## amorphous-phase InGaZnO4, In atom (bonded to 5 O; 2.51 Å from the defect) at interstitial H (charge -1; as a hydroxyl; nearest metals In at 2.5 Å, Ga at 2.6 Å, Ga at 2.7 Å, In at 2.8 Å and Ga at 2.9 Å)
LAK on r²SCAN geometries results
remark: such values missed their lab check, which had only other elements; a learned potential made the glass; metals trap two of the electrons, and in HSE06 such forms are almost never as stable as charge +1
¹¹⁵In nuclear quadrupole coupling constant (C_Q): 303 MHz